Compound	Space group	System	Functional	Total magnetic moment per atom [μB/atom]
MnNiP	Pnma	(010) surface, 6.9 Å film	DFT-LDA	0.71